Simulation summary

Within r2SCAN+rVV10, germanium-doped tetragonal-phase ZrO2 (P42/nmc), doping level 6.25% of cation sites (epitaxial constraint: polar phase (111), biaxial strain 0%, orientation of lowest energy for this phase, 1 SQS, Zr30Ge2O64) is found to have a Q_Bader(Ge), mean of 2.48 e, a Q_Bader(Zr), mean of 2.70 e and a Q_Bader(O), mean of -1.34 e.